Simulation summary

Task: estimate the r2SCAN ΔSCF on r2SCAN+rVV10 geometries result for a surface Hf atom (bonded to 6 O, and to Cl of the adsorbate; 1.4 Å below the adsorbate-free surface's top heavy atom) beside intact adsorbed TaCl5 on a-HfO2 with OH coverage of 6.7 nm⁻² (coverage 0.84 per nm²) (remark: its lab check passed, but had no case like this; one small patch, and a learned potential made the glass; a bond of the surface opens; less sure for a transition metal in a compound).
Answer: ΔE_B(Hf 4f7/2) relative to the substrate line 0.75 eV, initial-state Hf 4f7/2 chemical shift referenced to the substrate signal 0.64 eV and Hf 4f7/2 XPS shift due to final-state effects, measured from the substrate's own peak 0.11 eV